First-principles data

DFT-r2SCAN gives the magnesium indium titanium oxide MgIn2TiO6 (R3) (at 300 K) a lattice thermal conductivity κL of an individual 100 nm crystallite along the a axis of 4.6 W/m·K, a b-axis κph within one 100 nm crystallite of 4.6 W/m·K and a single-grain lattice thermal conductivity κl (c axis, 100 nm grain) of 4.4 W/m·K. HSE06 with spin–orbit coupling predicts that hole-type charge carriers in Ca5Al6O14 (pentacalcium trialuminate) (Cmc21) (remark: The holes are so heavy that they may hop rather than move in bands, which the calculation assumes) has a 900 K Seebeck coefficient when doped to 1e+18 carriers per cubic centimeter of 856 uV/K, a 900 K Seebeck coefficient when doped to 1e+19 carriers per cubic centimeter of 658 uV/K, a 900 K Seebeck coefficient when doped to 1e+20 carriers per cubic centimeter of 460 uV/K and a 900 K Seebeck coefficient when doped to 1e+21 carriers per cubic centimeter of 263 uV/K. r²SCAN+rVV10 gives the cesium lithium niobium sulfide Cs2LiNbS4 (P-1) an energy above the convex hull of 0.0 meV atom⁻¹, a cohesive energy of the solid of 4.26 eV atom⁻¹ and a mass density of 3.37 g cm⁻³. DFT-r2SCAN gives B82-Zr2Al (P63/mmc) an average vibrational frequency of the zirconium atoms of 143 cm⁻¹ and an average vibrational frequency of the aluminum atoms of 261 cm⁻¹.